When Ag substituting for one Al atom in the outermost atomic layer of Al-terminated NiAl(100) is calculated with rev-vdW-DF2, the vertical position of Ag above the clean surface's outermost atoms is 0.29 angstrom, the Ag off-centering distance is 0.29 angstrom, the shortest Ag–Ni distance is 2.69 angstrom, the shortest Ag–Al distance is 2.83 angstrom, the Bader effective charge of Ag is -0.40 e and the maximum relaxation distance of any host atom is 0.07 angstrom.